Crystal  Symmetry  Method  Result
manganese germanide (Mn2Ge)  No. 194  r2SCAN+rVV10  density of states within about 0.4 eV of the Fermi level 0.548 states/eV per atom; spin polarisation near the Fermi level -23.16 %; largest spin moment on one atom 3.465 μB
Au-Ag-In compound Au3Ag2In3  No. 193  HSE06  density of states within about 0.4 eV of the Fermi level 0.230 states/eV per atom